Within dielectric-dependent PBE0, the a-Sn0.7Ta0.3O2.15/GaN heterojunction (remark: a learned potential made the glass) is found to have a calculated Eg,ins of 4.130 eV. Within r2SCAN meta-GGA, amorphous SiO2/largely crystalline HfO2 with a layer of Lu oxide (remark: a learned potential made the glass) is found to have a threshold-voltage change (ΔVTH) of -0.252 V, an additional thickness of 2.473 Å and a formation energy E_f per cation (crystalline oxide reference) of 0.138 eV. an InAs(100)/CuInTe2(001) junction, fit 2 was studied in r2SCAN+rVV10 with dielectric-dependent hybrid r2SCAN band edges (remark: not checked against measurements), where its valence band discontinuity ΔEv (positive if higher in InAs) equals -0.59 eV and its conduction band discontinuity ΔEc (positive if higher in InAs) equals -1.08 eV. CaAg on top of AlGaN2(0001) was studied in r2SCAN meta-GGA, where its interfacial energy σ equals 0.83 J m⁻². an InP/InP0.5625As0.4375 heterostructure (substrate: InP(001)) was studied in HSE06 + SOC, where its conduction band discontinuity ΔEc (positive if higher in InP0.5625As0.4375) equals -0.199 eV, its valence band discontinuity ΔEv (positive if higher in InP) equals -0.289 eV, its calculated band gap of InP equals 1.384 eV and its calculated band gap of InP0.5625As0.4375 equals 0.896 eV. ScS(100) on CaGeN2(110) was studied in r2SCAN+rVV10 with HSE06 band edges (remark: this method failed a lab check: a barrier's change between two metals on one substrate), where its ΦBn equals 1.29 eV and its ΦBp equals 2.72 eV. a Sn3W electrode on a-SiO2 was studied in r2SCAN with HSE06 band edges (remark: a learned potential made the glass; doubtful), where its ΦBp equals 5.001 eV. a Ca2SnO4(101)/ZrSe3(001) junction was studied in r2SCAN+rVV10 with HSE06 band edges, where its valence band discontinuity ΔEv (positive if higher in Ca2SnO4) equals -0.74 eV and its conduction band discontinuity ΔEc (positive if higher in Ca2SnO4) equals 2.79 eV. Within r2SCAN+rVV10, In(101) on a Si-terminated CoSi(111) substrate is found to have an ideal work of separation of 2.21 J m⁻², a metal–substrate work of adhesion Wa (not exceeding 2σ_metal) of 1.03 J m⁻², an angle of contact of 0 degrees and a vertical distance across the interface of 1.50 Å. Ir(111) on a LaGaO3(100) substrate was studied in r2SCAN+rVV10, where its vertical distance across the interface equals 1.97 Å. LaSn3(111) deposited on Bi2Te3(0001) was studied in r2SCAN+rVV10 (remark: this method failed a lab check: work of separation), where its ideal work of separation equals 0.50 J m⁻². interstitial F at the NiSi(212)/Si(001) interface (0.56 x 10^14 cm^-2) was studied in r2SCAN meta-GGA (remark: another sort of site lies lower; the contact is strongly strained; an idealized interface; this method failed its lab check), where its segregation energy from bulk Si equals -1.34 eV and its E_seg (relative to bulk NiSi) equals -2.90 eV.